Calculated properties

1. NiCoTe<sub>4</sub> (No. 12): PBEsol+DMFT theoretical VBM–CBM gap 0.0 eV